Simulation summary

ScZn12(111) surface [I4/mmm]
functional: DFT (r2SCAN)
E_surf: 1.13 J/m^2

Sr3Ge2O7 [I4/mmm]
functional: DFT (r2SCAN)
theoretical lowest direct bandgap: 2.82 eV

tin triphosphide [R-3m]
functional: DFT (PBEsol)
bulk modulus K: 50 GPa

NOS2Y3 [C2/m]
functional: DFT (r2SCAN)
magnetic moment: 0.00 μB/atom

Sn3Y5 [P63/mcm]
functional: DFT (r2SCAN)
G: 48 GPa
elastic modulus (E): 116 GPa

RbS4Y3 [R-3m], spin-orbit: if heavy
functional: DFT (r2SCAN)
r2SCAN resistivity of a square wire of width 8 nm at 300 K, including any spin-orbit correction: 73.3 micro-ohm cm

O11Si4V2 [P-1]
functional: r2SCAN+U
Λ50 (r2SCAN+U phonon BTE, 300 K): 30.3 nm
relative weight of four-phonon processes in the scattering of heat-conducting phonons at 300 K (r2SCAN+U Boltzmann transport): 14.0 %

chalcopyrite magnesium silicon phosphide
functional: Boltzmann equation in r2SCAN
coherence fraction κC/(κP + κC) at 300 K from r2SCAN BTE calculations: 0.85 %
κph anisotropy ratio (max/min, 300 K, r2SCAN-BTE): 1.02
smallest principal value of the lattice thermal conductivity tensor at 300 K from the Boltzmann transport equation with r²SCAN: 26.11 W/m-K
r2SCAN Boltzmann-equation mean phonon linewidth relative to frequency at 300 K: 0.58 %
isotropic average of the lattice thermal conductivity tensor at 300 K (Boltzmann transport, r2SCAN meta-GGA): 26.50 W/m-K

Lu4HfN4 [I4/m]
functional: Eliashberg theory (on r2SCAN's linear response, with PBEsol's spin-orbit correction)
Sommerfeld coefficient γ (r2SCAN, SOC-corrected where applicable): 7.39 mJ/(mol K²)
superconducting transition temperature from anisotropic Eliashberg theory in r2SCAN, including any correction for spin-orbit coupling: 0.3 K
electron-phonon coupling parameter λel-ph: 0.36
Tc (iso. Eliashberg, r2SCAN, incl. any SOC correction): 0.2 K
intrinsic London penetration depth from r²SCAN, with any correction for spin-orbit coupling: 66 nm
intrinsic coherence length ξ0 (r²SCAN, SOC-corrected where applicable): 2567 nm

BrCY [C2/m]
functional: r2SCAN, for the best-conducting or the mean polarisation
lowest plasmon energy (best-conducting or mean polarization): 2.47 eV

Al4As4CdSe [R3m]
functional: DFT (r2SCAN)
lattice thermal conductivity along the a axis at 300 K from the Boltzmann transport equation with r2SCAN: 21.05 W/m-K
BTE-calculated b-direction phonon thermal conductivity κph at 300 K in r2SCAN: 21.05 W/m-K
r2SCAN BTE lattice thermal conductivity along c at 300 K: 5.43 W/m-K
mean free path above which phonons carry half of the heat at 300 K (Boltzmann transport, r²SCAN): 80.2 nm
r2SCAN-BTE orientationally averaged lattice thermal conductivity at 300 K in the isotopically pure limit: 15.98 W/m-K
4ph scattering rate Γ_4ph normalised by the total rate for heat-carrying modes at 300 K (BTE with r2SCAN force constants): 16.4 %

magnesium metagermanate ilmenite, temperature: 300
functional: DFT (r2SCAN)
r2SCAN BTE lattice thermal conductivity along c at 300 K: 14.64 W/m-K